With transition-state theory on RPBE//r²SCAN+rVV10, we obtain for the reaction In-O-H* + SiCl4 → In-O-SiCl3* + HCl (next cycle's ligand exchange; following O-H* + InMe3 → O-InMe2* + CH4 and then O-InMe2* + H2O → O-InMe(OH)* + CH4 and then O-InMe(OH)* + H2O → O-In(OH)2* + CH4; the grafted In is bonded to one O and one OH of the surface) on SiO2(101) (α-cristobalite, 4.9 single silanols/nm²) (computational cell spanning 1.63 nm^2) (remark: r2SCAN+rVV10 missed its lab check on barriers; a lower path may exist; other bonds change too; the starting surface has a lower form) a common logarithm of the barrier-crossing rate constant in s⁻¹, starting from an intermediate, T = 300 °C of 3.8 and a common logarithm of the barrier-crossing rate constant in s⁻¹, starting from an intermediate, T = 400 °C of 5.1.